First-principles data

Formula	Space group	System	Functional	Remark	Result
Cu3Ni3Sn2	Fmmm, no. 69	-3% biaxial strain in the (100) plane	optB88-vdW	-	density of states within about 0.2 eV of the Fermi level 0.498 states/eV per atom
MoP	P-6m2	-	OFR2	-	density of states within about 0.2 eV of the Fermi level 0.396 states/eV per atom; mean Fermi velocity 6.082 10⁵ m/s
Ta5Rh	P4/mmm, no. 123	+2% biaxial strain in the (001) plane	r²SCAN+SOC	-	density of states within about 0.2 eV of the Fermi level 0.808 states/eV per atom; energy relative to the unstrained cell 12.11 meV/atom; mean in-plane stress, positive in tension 5.444 GPa
Mo3Co3Al2	R32	at 12 GPa	PBEsol	-	density of states within about 0.2 eV of the Fermi level 0.815 states/eV per atom
CuCo5	P-62m, no. 189	-	HISS	-	density of states within about 0.2 eV of the Fermi level 0.331 states/eV per atom; spin polarisation near the Fermi level -31.53 %; largest spin moment on one atom 2.055 μB
SrPt3Zn2	P6/mmm, no. 191	-	HSE06	-	density of states within about 0.2 eV of the Fermi level 0.385 states/eV per atom
WAl	P4/mmm, no. 123	on the lattice of TiAl	SCAN	-	density of states within about 0.2 eV of the Fermi level 0.714 states/eV per atom; mean Fermi velocity 6.183 10⁵ m/s
LaRu2SiAs	I4mm, no. 107	-	LDA	-	density of states within about 0.2 eV of the Fermi level 0.447 states/eV per atom
VSnS3Te	P3m1, no. 156	-	rVV10	doubtful: it relaxed to a cell whose proportions differ from the given one's by over 8%	density of states within about 0.2 eV of the Fermi level 0.742 states/eV per atom; spin polarisation near the Fermi level 51.15 %; largest spin moment on one atom 1.233 μB
Hf5GaN4	I4/m, no. 87	at 6 GPa	r²SCAN	-	density of states within about 0.2 eV of the Fermi level 0.286 states/eV per atom
HgPb3S2Se2	Pmm2, no. 25	-	r²SCAN	-	density of states within about 0.2 eV of the Fermi level 0.056 states/eV per atom
La4Ag3Zn	P4/mmm, no. 123	at 4 GPa	LDA	-	density of states within about 0.2 eV of the Fermi level 1.028 states/eV per atom